Simulation summary

VMoN2 (P-6m2), +1% biaxial strain in the (0001) plane by GGA-PBEsol => strain normal to the (0001) plane -0.500 %
cubic silicon nitride, (110) in-plane biaxial strain of -0.8% by GFN1-xTB (tight binding) => hole mass (harmonic mean over directions) 0.900 m_e, energy relative to the unstrained cell 2.063 meV/atom, mean in-plane stress, positive in tension -4.639 GPa
zinc-blende SiGe (F-43m) by HSE06@PBE => theoretical band gap 1.09 eV; vs experimental value: Si0.5Ge0.5 (alloy, amorphous): optical gap 1.43 eV (film, hydrogenated a-Si,Ge:H, about 50 at.% Ge, magnetron sputtered, Tauc plot)
MoSeTe, two-dimensional structure by r²SCAN (remark: doubtful: it includes the strain energy of another functional's geometry) => energy of formation -0.42 eV/atom
WMoSe$_2$Te$_2$ (P$\bar{6}$m2), (0001) in-plane biaxial strain of -2.4% by LDA => theoretical band gap 0.35 eV
YAlN$_2$ (P3m1) by GGA-PBEsol => bulk modulus 138 GPa
CoAuZn3 (P3m1) by LDA => volume 14.4 Å³/atom
Hf$_2$VC$_3$ (C2/m) by GGA-PBE => density of states within about 0.4 eV of the Fermi level 0.344 states/eV per atom, energy relative to the P2/m order -43.79 meV/atom
L12 Pd$_3$Au, +2% biaxial strain in (110), no Poisson relaxation by GGA-PBEsol => theoretical band gap 0.00 eV
SiGe$_7$ (P3m1), -1.5% strain applied along the [0001] axis by GGA-PBEsol => lattice constant a 4.001 Å, lattice constant c 12.88 Å, density 4.987 g/cm³, mean distance to the nearest neighbour 2.424 Å, shortest distance from Si to its first shell of neighbours 2.381 Å, longest distance from Si to its first shell of neighbours 2.427 Å
Fe$_6$PtAu (P4/mmm), +1.5% strain applied along the [110] axis by EAM (force field) => volume 12.5 Å³/atom
Al$_2$B$_3$N$_4$P (Cm) by GGA-PBEsol => mean distance from the P site to its 2 nearest neighbours 1.897 Å